DFT results

With LAK on r²SCAN geometries, we obtain for a Zn atom (bonded to 4 O; 3.43 Å from the defect) at an O vacancy holding two H (charge 0; as two H on metals; the missing O was bonded to 2 Ga and 1 Zn; nearest metals Ga at 1.7 Å, Ga at 1.9 Å, Zn at 3.4 Å, In at 3.9 Å and Ga at 4.1 Å) in underdense amorphous InGaZnO4 of density 5.24 g/cm³ (remark: such values missed their lab check; a learned potential made the glass) a C_Q (e²qQ/h) of ⁶⁷Zn of 28.8 MHz.